A (101) slab of Al$_{4}$CuPt [P4/mmm] (film 6.7 angstroms in thickness) was studied in GGA-PBEsol, where its density of states within about 0.2 eV of the Fermi energy equals 0.335 states/eV per atom. Within GGA-PBEsol, the (110) surface of La2Co3 [Cmce] (6.4 Å film) is found to have a density of states within about 0.2 eV of the Fermi energy of 1.100 states/eV per atom, a spin polarisation of the electronic states near the Fermi level of -33.05 % and a largest atomic spin magnetic moment of 1.272 Bohr magnetons. A (001) slab of CrGeMoSi [P2$_{1}$] (film 14.5 angstroms in thickness) was studied in GGA-PBE (remark: doubtful), where its density of states within about 0.2 eV of the Fermi energy equals 0.667 states/eV per atom. A (001) film of CoAl5 (about 13 Å thick ({111} on the underlying cubic axes), with In for the outermost Al) was studied in LDA, where its density of states within about 0.2 eV of the Fermi energy equals 0.559 states/eV per atom. A (001) thin film of manganese monophosphide (film thickness ~9 Å) was studied in PW91, where its density of states within about 0.2 eV of the Fermi energy equals 0.622 states/eV per atom, its spin polarisation of the electronic states near the Fermi level equals -39.19 % and its largest atomic spin magnetic moment equals 2.306 Bohr magnetons. Within WC, CoNi$_{4}$ [C2/m] is found to have a density of states within about 0.2 eV of the Fermi energy of 1.281 states/eV per atom, a spin polarisation of the electronic states near the Fermi level of -75.42 % and a largest atomic spin magnetic moment of 1.701 Bohr magnetons. Within GGA-PBEsol, Bi$_{2}$Th [P4/nmm] (remark: doubtful) is found to have a density of states within about 0.2 eV of the Fermi energy of 0.414 states/eV per atom. Within AM05, a (001) slab of rock-salt hafnium(III) nitride [Fm$\bar{3}$m] (film 11.3 angstroms in thickness) is found to have a density of states within about 0.2 eV of the Fermi energy of 0.293 states/eV per atom. The (111) surface of Ag3Zn [Pm-3m] (4.6 Å film) was studied in vdW-DF, where its density of states within about 0.2 eV of the Fermi energy equals 0.333 states/eV per atom. The (110) surface of InGa [Pm-3m] (12.5 Å film) was studied in LDA (VWN) (remark: doubtful), where its density of states within about 0.2 eV of the Fermi energy equals 0.511 states/eV per atom. A (11$\bar{2}$0) slab of AlGaSr [P$\bar{6}$m2] (film 10.9 angstroms in thickness) was studied in PW91, where its density of states within about 0.2 eV of the Fermi energy equals 0.870 states/eV per atom. A (010) slab of InPt$_{4}$Sb [C2/m] (film 5.9 angstroms in thickness) was studied in GGA-PBE, where its density of states within about 0.2 eV of the Fermi energy equals 0.625 states/eV per atom. Within GGA-PBE, wilkmanite (Ni3Se4) [C2/m] is found to have a density of states within about 0.2 eV of the Fermi energy of 0.581 states/eV per atom. A (10$\bar{1}$0) slab of C$_{3}$Hf$_{2}$Ti [P$\bar{3}$m1] (film 11.2 angstroms in thickness) was studied in GGA-PBE, where its density of states within about 0.2 eV of the Fermi energy equals 0.462 states/eV per atom. A (111) slab of L12 FePt$_{3}$ (film 4.5 angstroms in thickness) was studied in vdW-DF-cx (remark: not the ground state), where its density of states within about 0.2 eV of the Fermi energy equals 1.197 states/eV per atom, its spin polarisation of the electronic states near the Fermi level equals -25.09 % and its largest atomic spin magnetic moment equals 3.240 Bohr magnetons. A (110) slab of NiW [P4/mmm] (film 11.2 angstroms in thickness) was studied in r²SCAN (remark: doubtful), where its density of states within about 0.2 eV of the Fermi energy equals 0.848 states/eV per atom. TiNbO4 [I-4m2] was studied in GGA-PBEsol, where its density of states within about 0.2 eV of the Fermi energy equals 0.571 states/eV per atom, its spin polarisation of the electronic states near the Fermi level equals 56.57 % and its largest atomic spin magnetic moment equals 0.309 Bohr magnetons. A (10$\bar{1}$0) slab of gallium monoselenide [P6$_{3}$/mmc] (film 6.5 angstroms in thickness) was studied in LDA, where its density of states within about 0.2 eV of the Fermi energy equals 0.355 states/eV per atom. Within GGA-PBE, a (11$\bar{2}$0) slab of Co$_{3}$Ge$_{2}$ [P$\bar{6}$m2] (film 3.9 angstroms in thickness) is found to have a density of states within about 0.2 eV of the Fermi energy of 1.232 states/eV per atom, a spin polarisation of the electronic states near the Fermi level of -44.35 % and a largest atomic spin magnetic moment of 1.072 Bohr magnetons. Within GGA-PBE, a (001) slab of α-manganese monosulfide [Fm$\bar{3}$m] (film 10.2 angstroms in thickness) (remark: not the ground state) is found to have a density of states within about 0.2 eV of the Fermi energy of 0.391 states/eV per atom, a spin polarisation of the electronic states near the Fermi level of 11.55 % and a largest atomic spin magnetic moment of 4.152 Bohr magnetons. Within GGA-PBE, a (100) slab of MnP-type nickel monogermanide (film 10.6 angstroms in thickness) is found to have a density of states within about 0.2 eV of the Fermi energy of 0.442 states/eV per atom. Within optB88-vdW, a (100) thin film of Ga$_{4}$Na (ca. 8 Å thick, outermost gallium exchanged for silicon) (remark: doubtful) is found to have a density of states within about 0.2 eV of the Fermi energy of 0.302 states/eV per atom. The (001) surface of MoOSe [P213] (5.6 Å film) was studied in GGA-PBE (remark: doubtful: the cells may differ in a second way, such as a distortion that only some of them made, so their differences needn't come from the stated change), where its density of states within about 0.2 eV of the Fermi energy equals 0.510 states/eV per atom. Within LDA, CrB [Cmcm] is found to have a density of states within about 0.2 eV of the Fermi energy of 0.678 states/eV per atom and a mean Fermi velocity ⟨v$_{F}$⟩ of 3.366 10⁵ m/s. A (010) slab of ordered Hf$_{0.5}$Zr$_{0.5}$H$_{2}$ [C2/m] (film 7.0 angstroms in thickness) was studied in r²SCAN, where its density of states within about 0.2 eV of the Fermi energy equals 0.328 states/eV per atom. A (100) slab of ordered PtGe$_{0.5}$Si$_{0.5}$ [Pmma] (film 9.9 angstroms in thickness) was studied in LDA (VWN), where its density of states within about 0.2 eV of the Fermi energy equals 0.192 states/eV per atom. Within LDA, the (100) surface of TaRuO4 [Cmmm] (6.4 Å film) is found to have a density of states within about 0.2 eV of the Fermi energy of 0.798 states/eV per atom. rutile iridium(IV) oxide was studied in GGA-PBE, where its density of states within about 0.2 eV of the Fermi energy equals 0.508 states/eV per atom. Within PBE+D3(BJ), the (110) surface of CdSnS2 [P4/mmm] (5.6 Å film) is found to have a density of states within about 0.2 eV of the Fermi energy of 0.097 states/eV per atom. A (110) slab of rock-salt lutetium monoselenide [Fm$\bar{3}$m] (film 5.9 angstroms in thickness) was studied in GGA-PBEsol, where its density of states within about 0.2 eV of the Fermi energy equals 0.598 states/eV per atom. The (110) surface of CrAu4 [I4/m] (9.2 Å film) was studied in PW91, where its density of states within about 0.2 eV of the Fermi energy equals 0.498 states/eV per atom, its spin polarisation of the electronic states near the Fermi level equals 39.11 % and its largest atomic spin magnetic moment equals 3.639 Bohr magnetons. Within GGA-PBE, the (001) surface of Ti2NbN3 [I4/mmm] (19.2 Å film) is found to have a density of states within about 0.2 eV of the Fermi energy of 0.436 states/eV per atom.